Computed values

MoReS₄ in Pm, -1% [100] uniaxial strain | r2SCAN+D3(BJ) | V/N 17.6 Å^3/atom
PrBiSe2Cl2 in P4mm | PBE+D3(BJ) | V/N 24.3 Å^3/atom